{"compound": "Sc2IrPt", "space_group": "P4/mmm", "system": "(110) surface, 4.5 Å film", "method": "HSE06 hybrid DFT", "work function [eV]": 3.66}
{"compound": "(010) Sc₂Ni₂Zn surface", "space_group": "No. 71", "system": "10.2 Å slab", "method": "HSE06 hybrid DFT", "work function [eV]": 3.48}
{"compound": "L12 Mn3Sb", "space_group": "Pm-3m", "system": "(111) surface, 8.7 Å film", "method": "LDA+SOC", "work function [eV]": 4.49}
{"compound": "(100) SrMgPd₂Ga surface", "space_group": "No. 119", "system": "4.2 Å slab", "method": "HISS+SOC", "work function [eV]": 3.13}
{"compound": "Ta2NbWC2", "space_group": "P3m1", "system": "(11-20) surface, 9.3 Å film", "method": "r2SCAN meta-GGA", "work function [eV]": 3.67}
{"compound": "Au₂Cu", "system": "film, in (001) orientation,, ≈11 Å thick, Au → Pd substitution at the outermost Au sites", "method": "r2SCAN meta-GGA", "work function [eV]": 5.02}
{"compound": "(100) Fe₁₃Si₂ surface", "space_group": "No. 12", "system": "11.3 Å slab", "method": "HSEsol", "remark": "doubtful", "work function [eV]": 4.40}
{"compound": "BaAgSb", "system": "film, in (100) orientation,, around 7 Å in thickness, indices relative to the ordered structure's axes, outermost Ag exchanged for Cu", "method": "DFT (PBEsol)", "work function [eV]": 3.31}
{"compound": "Pt₅In", "system": "film, in (010) orientation,, ~8 Å slab cut parallel to the {110} planes of the cubic parent structure", "method": "r2SCAN meta-GGA", "work function [eV]": 5.24}
{"compound": "Ti4NbGe3", "space_group": "I4/mcm", "system": "(101) surface, 11.3 Å film", "method": "HSE06 hybrid DFT", "work function [eV]": 3.79}
{"compound": "Ta3Mo3S5NSe6", "system": "sheet, close pair", "method": "r2SCAN+SOC", "remark": "doubtful", "work function [eV]": 5.94}
{"compound": "(100) La₃Co surface", "space_group": "No. 62", "system": "6.9 Å slab", "method": "r2SCAN meta-GGA", "work function [eV]": 2.74}